Simulation summary

When Cs2Au2Se3S (Amm2) is calculated with r2SCAN, the CBM effective mass is 0.60 mₑ.

We ran r2SCAN on Ba3As6N8O6 (P-3, trigonal) and found that its CBM effective mass is 0.42 mₑ.

We ran r2SCAN on PNSe (P32, trigonal) (remark: doubtful) and found that its CBM effective mass is 0.97 mₑ.

When Rb2TaNbS6 (Imm2) is calculated with PBEsol (remark: doubtful), the CBM effective mass is 0.68 mₑ.

We ran r2SCAN on Cu2CdGeS3Te (Cm, monoclinic) and found that its CBM effective mass is 0.11 mₑ.

When MgCd2HgSe4 (I-42m, tetragonal) is calculated with PBEsol, the CBM effective mass is 0.07 mₑ.

When YScAl2N4 (P2/m, monoclinic) is calculated with mBEEF, the CBM effective mass is 0.39 mₑ.

When GaB3N4 (P-43m, cubic) is calculated with GLLB-SC, the CBM effective mass is 0.50 mₑ.

When SrMg5As4 (P-3m1, trigonal) is calculated with HLE17, the CBM effective mass is 0.43 mₑ.

We ran TPSS on CaMgGe (F-43m, cubic) and found that its CBM effective mass is 0.31 mₑ.

When Mg2Hg4Te5Se (Cm, monoclinic) is calculated with r2SCAN, the CBM effective mass is 0.06 mₑ.

We ran r2SCAN on Ba3SiSe2S2O (Cm) (remark: doubtful: two programs disagree under PBEsol) and found that its CBM effective mass is 0.86 mₑ.

We ran PBEsol on MgPdF6 (Fm-3m, cubic) and found that its CBM effective mass is 1.09 mₑ.

We ran LDA on Na2BiH (I4mm, tetragonal) and found that its CBM effective mass is 0.07 mₑ.

We ran PBEsol on KNa2POS3 (Cm) (remark: doubtful) and found that its CBM effective mass is 0.37 mₑ.

When KLi2Sb (R3m, rhombohedral) is calculated with BLYP, the CBM effective mass is 0.20 mₑ.

When YScNb2O8 (P2, monoclinic) is calculated with TASK, the CBM effective mass is 2.25 mₑ.

When GaPbO3 (P-31m) is calculated with LDA, the CBM effective mass is 0.13 mₑ.

When CsRb3Se2 (P-4m2) is calculated with LDA, the CBM effective mass is 0.30 mₑ.

We ran r²SCAN-L on Sr2Y2AgAuSe6 (Amm2, orthorhombic) and found that its CBM effective mass is 0.88 mₑ.

When K5BrI4 (I4/mmm, tetragonal) is calculated with r2SCAN, the CBM effective mass is 0.36 mₑ.

We ran EV93 on Ca4Cl5F3 (Pm, monoclinic) and found that its CBM effective mass is 1.26 mₑ.

When Cs2SbO3F (I4mm) is calculated with AM05 (remark: doubtful), the CBM effective mass is 0.45 mₑ.

When CdMnSe2 (Pmm2) is calculated with r²SCAN+rVV10 (remark: not the ground state), the CBM effective mass is 0.08 mₑ.

We ran HSE06 on Na4SrAs2 (R-3m, rhombohedral) and found that its CBM effective mass is 0.11 mₑ.

We ran r2SCAN on Ag2ZnSiSeS3 (P1, triclinic) and found that its CBM effective mass is 0.20 mₑ.

We ran mTASK on HfGeO4 (Cmmm, orthorhombic) and found that its CBM effective mass is 0.38 mₑ.

We ran r2SCAN on LiAgB2O4 (I-4, tetragonal) and found that its CBM effective mass is 0.55 mₑ.

When Ba3Lu2S6 (I4/mmm) is calculated with LDA, the CBM effective mass is 0.87 mₑ.

When Ag4I3Br (I-42m) is calculated with LDA, the CBM effective mass is 0.15 mₑ.

When Na2TeBr4I2 (I4/m, tetragonal) is calculated with PBEsol (remark: doubtful), the CBM effective mass is 0.18 mₑ.

We ran r2SCAN on Al2AsP (R3m, rhombohedral) and found that its CBM effective mass is 0.32 mₑ.